First-principles data

Calculations on Ba-doped antipolar orthorhombic Pbca Hf<sub>0.5</sub>Zr<sub>0.5</sub>O<sub>2</sub> with 3.12% Ba on the cation sites and 1.56% charge-compensating O vacancies on the O sites (film constrained in plane to the (111) net of the polar phase, biaxially strained by 0%, own lowest-energy orientation, alloy modeled by one Zr<sub>16</sub>Hf<sub>15</sub>BaO<sub>63</sub> SQS) with r2SCAN+rVV10 yield an effective coordination number of O of 3.3 and a mean bond length of O of 2.139 Å.
With r2SCAN+rVV10, we obtain for non-polar orthorhombic (Pbcn) HfO2 with Y on 6.25% of the cation sites and Nb on 6.25% of the cation sites (clamped to the polar phase's (001) plane at -2% biaxial strain, in its own lowest orientation, one quasi-random Hf28Y2Nb2O64 cell) an effective coordination number of O of 2.8 and a mean bond length of O of 2.072 Å.